First-principles data

| compound | symmetry | system | functional | remark | result |
|---|---|---|---|---|---|
| TiRh₂Ni | P4/mmm | neutral nickel vacancy defect, 32 atoms per supercell | r²SCAN | - | N(E) within ~0.4 eV of E_F 0.909 states/eV per atom |
| FeBi₂ (101) | I4/mcm | thickness t = 10.9 Å | GGA-PBEsol | doubtful: the result may have an error that comes from the set-up or the analysis | largest on-site spin moment 2.497 Bohr magnetons |
| SrMg₉Y₂ | C2/m | cadmium at the magnesium position (site 2 of 3), sublattice concentration 1/27 | GGA-PBEsol | - | N(E) within ~0.4 eV of E_F 0.832 states/eV per atom |
| Mg₅Zn (112̄0) | P6̄m2 | thickness t = 6.3 Å | HSE | doubtful: it includes the strain energy of another functional's geometry | γ_surf 0.75 J/m² |
| K2PbSnAs2 | P3m1 | - | BLYP | - | V/N 36.0 A^3/atom |
| δ-Pd₂Al₃ | - | antimony at the palladium position, sublattice concentration 1/12 | GGA-PBEsol | - | N(E) within ~0.4 eV of E_F 0.219 states/eV per atom |
| Co₈Ni | I4/mmm | - | HSE | - | N(E) within ~0.4 eV of E_F 0.417 states/eV per atom; DOS spin polarization near E_F -60.25 %; largest on-site spin moment 1.993 Bohr magnetons |
| HgZnSeTe | P4̄m2 | cadmium at the zinc position (next to 4 Te), sublattice concentration 1/8 | r²SCAN | - | substitutional energy 0.11 eV |
| YAuO | P4/nmm | (100) surface, 3.8 Å film | GGA-PBEsol | - | ionisation energy 5.66 eV |
| FeAsTe | P21/c | - | HSE | - | V/N 17.6 A^3/atom |
| FeRh₅Ga₄ (110) | P4/mmm | thickness t = 6.3 Å | HSEsol | - | calculated energy gap 0.00 eV |
| HfTiS₂Se₂ | Pm | - | HSE06+D3 | - | calculated lowest direct band-gap energy E_dir 0.646 eV |
| Cd₃S₂Te (101̄0) | P6₃mc | thickness t = 3.7 Å | HISS | - | calculated lowest direct band-gap energy E_dir 2.545 eV |
| Mg4Pd3Cu | C2/m | - | SG4 | - | calculated energy gap 0.00 eV |
| TiTaW₂ | P3̄m1 | neutral tungsten vacancy defect (next to 4 Ta, 3 Ti and 1 W), 36 atoms per supercell | r²SCAN | - | N(E) within ~0.4 eV of E_F 1.018 states/eV per atom |
| V2CdCl6 | C2/m | - | rVV10 | not the ground state | average electron effective mass 0.54 m_e |
| TaAgS₂ (101̄0) | P6₃/mmc | thickness t = 14.2 Å | r2SCAN+D3(BJ)-ATM | doubtful: it includes the strain energy of another functional's geometry | γ_surf 1.23 J/m² |
| NaMg₂InSe₄ (100) | I4̄2m | thickness t = 6.2 Å | HISS | - | CBM depth below vacuum 3.72 eV |
| K₂PbSeTe (010) | P2₁/m | thickness t = 13.5 Å | TASK | - | calculated lowest direct band-gap energy E_dir 1.995 eV |
| BaScAuSe₃ (010) | P2₁/m | thickness t = 10.2 Å | HSE | - | calculated lowest direct band-gap energy E_dir 1.985 eV |
| NbNi₂ (001) | I4/mmm | thickness t = 7.8 Å | r²SCAN | - | avg. NN distance r_NN 2.543 Å; film thickness (nucleus to nucleus) 6.343 Å; smallest interatomic separation 2.542 Å |
| CaMgPd (100) | Pnma | thickness t = 14.5 Å | vdW-DF3-opt1 | - | N(E) within ~0.2 eV of E_F 0.407 states/eV per atom |
| YAl3O6 | C2/c | (001) surface, 10.2 Å film | TM | doubtful: it includes the strain energy of another functional's geometry | γ_surf 1.60 J/m² |
| NbPt₄Pd₂ | - | film, in (110) orientation,, thickness ≈ 11 Å, indices referred to the ordered cell, Zn substituted for the outermost Pd | HSE | - | workfunction 4.97 eV |